{"compound": "a-Si3N4 with 4.3 NH2/nm² and 4.3 NH/nm²", "system": "reaction [C4H8O]* + Mo(CO)6 → [C4H8O]Mo(CO)5* + CO at a full inhibitor layer of butanal (bound by butanal → C4H8O*; 0.9 per nm²), 1.16 nm² cell", "method": "ωB97M-V//r2SCAN+rVV10", "remark": "not checked against measurements; a higher saddle may lie on the way; from a constrained structure, not a true saddle; its edge-sharing tetrahedra may be unusually reactive; one patch of a glass that a learned potential made; the slab has a lower form", "transition-state energy (relative to the separated reactants) [eV]": 1.96, "activation barrier (from the adsorbed state) [eV]": 2.63}
{"compound": "amorphous SiO2 with 4.1 OH per nm²", "system": "reaction O-H* + MoCl5 → O-MoCl4* + HCl at a full inhibitor layer of pivalic acid (bound by tBuCOOH + OH* → C5H9O2* + H2O; 2.8 per nm²), 1.45 nm² cell", "method": "rev-vdW-DF2//r2SCAN+rVV10", "remark": "not checked against measurements; one patch of a glass that a learned potential made; the slab has a lower form", "transition-state energy (relative to the separated reactants) [eV]": 1.14, "activation barrier (from the adsorbed state) [eV]": 1.90, "shift of the transition-state energy by the inhibitor (inhibited less uninhibited surface, each at its best site) [eV]": 1.45, "reaction energy (from the separated reactants to the adsorbed products) [eV]": -0.37, "reaction energy (from the separated reactants to the separated products) [eV]": -0.12}
{"compound": "bare Ru(0001) surface", "system": "reaction Ru(EtCp)2 → C14H17Ru* + H* (by C-H scission; Ru(EtCp)2 = bis(ethylcyclopentadienyl)ruthenium) at a full inhibitor layer of butanethiol (bound by BuSH → C4H9S* + ½ H2; 5.7 per nm²), 1.57 nm² cell", "method": "rev-vdW-DF2//r2SCAN+rVV10", "remark": "not checked against measurements; a structure isn't fully relaxed; from a constrained structure, not a true saddle", "transition-state energy (relative to the separated reactants) [eV]": 4.97, "activation barrier (from the adsorbed state) [eV]": 5.47, "shift of the transition-state energy by the inhibitor (inhibited less uninhibited surface, each at its best site) [eV]": 6.81}
{"compound": "amorphous HfO2 with 6.7×10¹⁴ OH/cm²", "system": "reaction O-H* + Hf(NMe2)4 → O-Hf(NMe2)3* + HNMe2 (Hf(NMe2)4 = tetrakis(dimethylamido)hafnium) at a full inhibitor layer of ethanethiol (bound by EtSH + OH* → C2H5S* + H2O; 3.3 per nm²), less one molecule per cell,, 1.19 nm² cell", "method": "optB88-vdW//r2SCAN+rVV10", "remark": "not checked against measurements; an unconfirmed saddle; one patch of a glass that a learned potential made", "transition-state energy (relative to the separated reactants) [eV]": -1.61, "shift of the transition-state energy by the inhibitor (inhibited less uninhibited surface, each at its best site) [eV]": 0.40}
{"compound": "amorphous Al2O3 with 7.2×10¹⁴ OH/cm²", "system": "reaction O-H* + MoOCl4 → O-MoOCl3* + HCl at a full inhibitor layer of bis(dimethylamino)dimethylsilane (bound by SiMe2(NMe2)2 + H* → SiC4H12N* + C2H7N; 1.8 per nm²), less one molecule per cell,, 1.11 nm² cell", "method": "optB88-vdW//r2SCAN+rVV10", "remark": "not checked against measurements; one patch of a glass that a learned potential made; the slab has a lower form", "transition-state energy (relative to the separated reactants) [eV]": -0.98, "activation barrier (from the adsorbed state) [eV]": 0.05, "shift of the transition-state energy by the inhibitor (inhibited less uninhibited surface, each at its best site) [eV]": 0.22}
{"compound": "bare Cu(111)", "system": "reaction [C11H19O2]* + Ru(tmm)(CO)3 → [C11H19O2]Ru(tmm)(CO)2* + CO (Ru(tmm)(CO)3 = tricarbonyl(trimethylenemethane)ruthenium) at a full inhibitor layer of 2,2,6,6-tetramethyl-3,5-heptanedione (enol) (bound by Hthd → C11H19O2* + ½ H2; 1.3 per nm²), 1.48 nm² cell", "method": "rev-vdW-DF2//r2SCAN+rVV10", "remark": "not checked against measurements; from a constrained structure, not a true saddle", "transition-state energy (relative to the separated reactants) [eV]": 1.68, "activation barrier (from the adsorbed state) [eV]": 1.78}
{"compound": "TiN (100), bare", "system": "reaction Ru(EtCp)2 → C14H17Ru* + H* (by C-H scission, on the surface's metal atoms; Ru(EtCp)2 = bis(ethylcyclopentadienyl)ruthenium) at a full inhibitor layer of butanal (bound by butanal → C4H7O* + ½ H2; 5.6 per nm²), 1.78 nm² cell", "method": "optB88-vdW//r2SCAN+rVV10", "remark": "not checked against measurements; a higher saddle may lie on the way; an unconfirmed saddle", "transition-state energy (relative to the separated reactants) [eV]": 2.30, "activation barrier (from the adsorbed state) [eV]": 3.36, "shift of the transition-state energy by the inhibitor (inhibited less uninhibited surface, each at its best site) [eV]": 2.09}
{"compound": "bare W(110) surface", "system": "reaction HfCp2Me2 → Hf(C5H5)2Me* + Me* (HfCp2Me2 = bis(cyclopentadienyl)dimethylhafnium), 1.13 nm² cell", "method": "r2SCAN+rVV10", "remark": "this method missed its lab check on barriers", "transition-state energy (relative to the separated reactants) [eV]": -2.40}